compound, system, method, remark, I_IR per cell (E ⊥ surface) [km/mol]
amorphous SiO₂ surface with 4.1 OH groups per nm², "band of the symmetric C-H stretch of CH3 bonded to C (the lower in wavenumber of 2 such; one mode per cell) at the reacting site before the step (O)2Hf(NEtMe)2* + H2O → (O)2Hf(NEtMe)(OH)* + HNEtMe (earlier: Hf(NEtMe)4 binds at O-H and loses NEtMe as HNEtMe, then the grafted group loses NEtMe as HNEtMe to another O-H), simulation cell of 1.5 nm²", r²SCAN+rVV10, "not checked against measurements; one small patch, and a learned potential made the glass", 11